Simulation summary

RPBE on rescaled r2SCAN geometries (VASP) run on cubic aluminum in #225, Au_Al at the (111) intrinsic stacking fault (remark: not checked against measurements) finished: segregation energy at the site closest to the fault plane (negative = bound) = 0.010 eV, ΔE_seg (most favorable site near the fault, negative = segregation favored) = -0.039 eV
PBEsol on rescaled r2SCAN geometries (VASP) run on cubic aluminum phosphide in #216, Be_Al at the (111) intrinsic stacking fault, net charge -1 e (remark: not checked against measurements; uncertain by about 0.005 eV from the potential step across the fault) finished: dopant segregation energy at the site closest to the fault plane, taken from the side of the polar fault with the lower dopant energy, negative values meaning segregation is favored = 0.049 eV, dopant segregation energy at the most favorable site near the fault, taken from the side of the polar fault with the lower dopant energy, negative values meaning segregation is favored = -0.001 eV
HSE06 on r2SCAN geometries (VASP) run on cubic gallium arsenide in #216, substitutional Mg on the Ga sublattice at an anti-phase boundary on (110), after in-plane rigid-body translation from the ideal configuration, in the -1 charge state (remark: not checked against measurements; the reference site may not be converged) finished: segregation energy at the site closest to the fault plane (negative = bound) = 0.619 eV, ΔE_seg (most favorable site near the fault, negative = segregation favored) = -0.099 eV
HSE06 on r2SCAN geometries (VASP) run on Ge in Fd-3m, Ga on Ge's site at the intrinsic stacking fault on (111), charge -1 (remark: not checked against measurements) finished: segregation energy at the site closest to the fault plane (negative = bound) = 0.016 eV, ΔE_seg (most favorable site near the fault, negative = segregation favored) = 0.003 eV